rev-vdW-DF2 predicts that the band of the torsion of CH3 bonded to N (mixed with the antisymmetric Hf-N stretch of N bonded to two C and Hf; rock of CH3 bonded to N; one mode per cell) at the reacting site before the step O-H* + O-Hf(C5H5)(NMe2)2* → (O)2Hf(C5H5)(NMe2)* + HNMe2 (earlier: HfCp(NMe2)3 binds at O-H and loses NMe2 as HNMe2) on a-SiO2 with 4.1 surface OH sites per nm² (simulation cell of 1.5 nm²) (remark: not checked against measurements; one small patch, and a learned potential made the glass) has an infrared intensity (per cell, field normal to the surface) of 0.8 km/mol.